Calculated properties

crystal & space group & theory & lightness (L*) & a* & CIELAB b* & C* (CIELAB color) \\
\hline
Ba2PdPt3Ga4 & P-4m2 & DFT (r2SCAN) & 82 & -2 & 13 & 14 \\
La6PdAg & I4/mmm & DFT (r2SCAN) & 82 & -1 & 0.00 & 1 \\
Mg2HfZr9 & P4/mmm & DFT (r2SCAN) & 80 & 2 & 2 & 3 \\
Ba2NiRhSn4 & Amm2 & DFT (r2SCAN) & 70 & 0.00 & -3 & 3 \\
La2Pt4ZnGe3 & P-4m2 & DFT (r2SCAN) & 73 & 2 & 3 & 4 \\
YTi2Pd8 & C2/m & DFT (r2SCAN) & 78 & 0.00 & 1 & 1 \\
BaBe13 & Fm-3c & DFT (r2SCAN) & 74 & 3 & 1 & 4 \\
LaAuN & P4/nmm & DFT (r2SCAN) & 65 & 1 & 7 & 8 \\
HfGa2Al3 & P-4m2 & DFT (r2SCAN) & 82 & 0.00 & 4 & 4 \\
Y2Zn3Sn3 & Pmmm & DFT (r2SCAN) & 86 & 0.00 & 1 & 1 \\
PtAu2Ga2Sn2 & C2/m & DFT (r2SCAN) & 85 & 2 & 0.00 & 2 \\
CaPt2SnSi & P4/nmm & DFT (r2SCAN) & 82 & -1 & 9 & 9 \\
MnCoGe & P-62m & DFT (r2SCAN) & 80 & -3 & 0.00 & 3 \\
V3Mo4 & R-3 & DFT (r2SCAN) & 82 & -2 & 3 & 3 \\
Sc3Zr3RuTe2 & P-62m & DFT (r2SCAN) & 78 & 2 & 5 & 5 \\
AuSn5Te4 & I4/mmm & r2SCAN+rVV10 & 86 & 2 & 0.00 & 2 \\
Ca2Pd3Ga4Al & P-4m2 & DFT (r2SCAN) & 85 & 5 & 12 & 13 \\
MgCu5Zn7 & Imm2 & DFT (r2SCAN) & 91 & -1 & 4 & 4 \\
TiIrO4 & Cmmm & DFT (r2SCAN) & 60 & -4 & -2 & 5 \\
Sr2GaBi4 & I4/mmm & r2SCAN+rVV10 & 88 & 0.00 & 2 & 2 \\
La3Ag2Au4 & C2/m & DFT (r2SCAN) & 79 & 2 & 8 & 9 \\
ScPd8Sb2 & Immm & DFT (r2SCAN) & 78 & 1 & 1 & 2 \\
SrCa2Au6 & Immm & DFT (r2SCAN) & 76 & -3 & 1 & 3 \\
Ni3IrSi2 & Pmc21 & DFT (r2SCAN) & 75 & -1 & 1 & 2 \\
Ba3Si4 & Immm & DFT (r2SCAN) & 65 & -2 & -5 & 5 \\
ZnIn2Bi & P4/mmm & r2SCAN+rVV10 & 95 & 1 & 0.00 & 1 \\
Y2Ir3AuSi4 & P-4m2 & DFT (r2SCAN) & 75 & 1 & 14 & 14 \\
ScRuCu4 & F-43m & DFT (r2SCAN) & 85 & -5 & 2 & 6 \\
Mg3Ag6Ga2 & C2/m & DFT (r2SCAN) & 88 & 0.00 & -1 & 1 \\
SmOs2Si2 & I4/mmm & DFT (r2SCAN) & 68 & 2 & 1 & 2 \\
AlCr2Se4 & Fd-3m & DFT (r2SCAN) & 59 & -7 & 8 & 11 \\
Ni2Au2In & P4/mbm & DFT (r2SCAN) & 78 & 3 & 1 & 3 \\